formula	system	method	remark	result
monoclinic zirconium oxide	F on the O site neighboring Al on the Zr site, charge +1, spin 1/2, on the O site with 3 Zr at a mean 2.09 Å, about C1 symmetry, nucleus: F with 2 Zr at 2.22 to 2.23 Å and 1 Al at 2.38 Å, part of the defect, 2.64 Å from the atom with the most spin	DD-PBE0 on HSE06 geometries	a lower, rearranged state exists	isotropic part of the fluorine-19 hyperfine coupling -2.84 MHz; anisotropic hf coupling A_aniso of ¹⁹F (A∥ = A_iso + 2A_aniso) 9.35 MHz; net unpaired spin inside the atomic Voronoi polyhedron 0.002 electrons
hafnon (hafnium orthosilicate)	O vacancy neighboring F on the O site, charge 0, spin 1/2, about Cs symmetry, nucleus: F with 2 Hf at 2.06 to 2.27 Å and 1 Si at 2.35 Å, part of the defect, 2.35 Å from the atom with the most spin	PBEsol on HSE06 geometries	this charge is never the stable one; in a test radical the isotropic part was over 25% off the all-electron value	isotropic part of the fluorine-19 hyperfine coupling 477 MHz; anisotropic hf coupling A_aniso of ¹⁹F (A∥ = A_iso + 2A_aniso) 49.9 MHz